Calculations on HgZnSn2Bi4 (I-4) with DFT (PBEsol) (remark: without LO-TO splitting) yield a top optical phonon of 159 cm⁻¹.

With PET-OMat-S (machine-learned potential), we obtain for rhombohedral GeSb2Se2Te2 (R-3m) (+1% biaxial strain in the (10-10) plane) (remark: without LO-TO splitting) a top optical phonon of 178 cm⁻¹.

With DFT (PBEsol), we obtain for TiNi2Sn (Fm-3m) (remark: without LO-TO splitting) a top optical phonon of 216 cm⁻¹.

With SevenNet-l3i5 (machine-learned potential), we obtain for orthorhombic Cd5MgTe6 (C222) (+3% shear strain between [010] and [001]) (remark: without LO-TO splitting) a top optical phonon of 231 cm⁻¹.

Calculations on rhombohedral Sc2C3N6 (R-3c) with DFT (PBEsol) (remark: without LO-TO splitting) yield a top optical phonon of 2246 cm⁻¹.

Calculations on tetragonal Nb5TiSb2 (P-4m2) with MACE-MPA-0 (machine-learned potential) (remark: without LO-TO splitting) yield a top optical phonon of 233 cm⁻¹.

With HISS, we obtain for orthorhombic RuTi5 (Cmmm) (remark: without LO-TO splitting) a top optical phonon of 281 cm⁻¹.

Calculations on trigonal V2HfS6 (P-31m) with r2SCAN+D3(BJ) (remark: without LO-TO splitting) yield a top optical phonon of 361 cm⁻¹.

Calculations on tetragonal NiRh2YB (P4/mmm) (+1% uniaxial strain along [100]) with HSE06 hybrid DFT (remark: without LO-TO splitting) yield a top optical phonon of 509 cm⁻¹.

With PET-OMAD-S+D3(BJ) (machine-learned potential), we obtain for hexagonal MgBaPH (P63mc) (-3% biaxial strain in the (0001) plane, other dimensions held) (remark: without LO-TO splitting) a top optical phonon of 1186 cm⁻¹.

With DFT (PBEsol), we obtain for rhombohedral Ga4InSb5 (R3m) (at 4.5 GPa) (remark: without LO-TO splitting) a top optical phonon of 239 cm⁻¹.

Calculations on tetragonal In3AlMg2Y6 (I4mm) with DFT (PBEsol) (remark: without LO-TO splitting) yield a top optical phonon of 234 cm⁻¹.

With MACE-MPA-0 (machine-learned potential), we obtain for cubic Cu2As (Fm-3m) (on the lattice of Rh2As) (remark: without LO-TO splitting) a top optical phonon of 178 cm⁻¹.

Calculations on HfTiNi2Ge4 (P4mm) (at 10 GPa) with r2SCAN meta-GGA (remark: without LO-TO splitting) yield a top optical phonon of 300 cm⁻¹.

With DFT (PBEsol), we obtain for tetragonal ZnAu2Ni (P4/mmm) (remark: without LO-TO splitting) a top optical phonon of 206 cm⁻¹.

Calculations on cubic Co4NbTa3Ge4 (P-43m) with HSE12 (remark: without LO-TO splitting) yield a top optical phonon of 329 cm⁻¹.

With DFT (PBEsol), we obtain for tetragonal Ru4La4Si3Ge (I4mm) (remark: without LO-TO splitting) a top optical phonon of 357 cm⁻¹.

Calculations on tetragonal Cs2SiCl5I (I4mm) with N12 (remark: without LO-TO splitting) yield a top optical phonon of 410 cm⁻¹.

Calculations on rhombohedral NiBa3O4 (R-3c) with r2SCAN meta-GGA (remark: without LO-TO splitting) yield a top optical phonon of 609 cm⁻¹.

With EAM (force field), we obtain for tetragonal AlAgZr2 (P4/mmm) (+1% uniaxial strain along [110]) (remark: without LO-TO splitting) a top optical phonon of 233 cm⁻¹.

With DFT (PBEsol), we obtain for trigonal AlInPAs (P3m1) (+1.5% shear strain between [1-100] and [0001]) (remark: without LO-TO splitting) a top optical phonon of 423 cm⁻¹.

With DFT (PBEsol), we obtain for SnGe5C2 (R3m) (+0.75% biaxial strain in the (0001) plane) (remark: without LO-TO splitting) a top optical phonon of 875 cm⁻¹.

Experiment gives Sb2Te3 (rhombohedral) a highest zone-centre phonon of 165 cm⁻¹ (A1g mode). With MACE-MPA-0 (machine-learned potential), we obtain for monoclinic antimony(III) telluride (P21/m) (remark: without LO-TO splitting) a top optical phonon of 166 cm⁻¹.

With PET-MAD-S 1.6 (machine-learned potential), we obtain for Cu2CdGeS2Te2 (Fmm2) (remark: without LO-TO splitting) a top optical phonon of 301 cm⁻¹.

Calculations on TlLiMg3O4 (Cm) with HSE06 hybrid DFT (remark: without LO-TO splitting) yield a top optical phonon of 630 cm⁻¹.

Calculations on orthorhombic manganese orthostannate (Cmmm) with DFT (PBEsol) (remark: without LO-TO splitting) yield a top optical phonon of 540 cm⁻¹.

Calculations on rhombohedral CdSnS2 (R-3m) (on the lattice of SnHgS2) with DFT (PBEsol) (remark: without LO-TO splitting) yield a top optical phonon of 320 cm⁻¹.

With PET-MAD-S 1.6 (machine-learned potential), we obtain for Be4HgS5 (R3m) (remark: without LO-TO splitting) a top optical phonon of 653 cm⁻¹.

With PET-OMat-S (machine-learned potential), we obtain for trigonal Pb5SnSe6 (P-31m) (remark: without LO-TO splitting) a top optical phonon of 144 cm⁻¹.

Calculations on cubic RhOsFeGe (F-43m) with r2SCAN meta-GGA (remark: without LO-TO splitting) yield a top optical phonon of 237 cm⁻¹.

Calculations on hexagonal IrNbGe (P-6m2) with HSE06 hybrid DFT (remark: without LO-TO splitting) yield a top optical phonon of 263 cm⁻¹.

With r2SCAN meta-GGA, we obtain for monoclinic AlWO4 (C2/m) (+1% biaxial strain in the (001) plane) (remark: without LO-TO splitting) a top optical phonon of 885 cm⁻¹.